Computed values

formula; symmetry; system; functional; typical nearest-neighbor distance d(C–C) [Å]; typical separation of C from its nearest Ta neighbour [Å]; typical nearest-neighbor distance d(Ta–Ta) [Å]
cubic TaC; Fm-3m; randomly distributed C vacancies, defect-to-lattice-site ratio 5.8:100, corresponding to 12% of the carbon positions; GGA-PBEsol; 3.11; 2.18; 3.07